Simulation summary

## PtLa2Si3 (P6/mmm)
phonons alone in r2SCAN, at 300 K results
electron λ_mfp (300 K, r2SCAN): 3.9 nm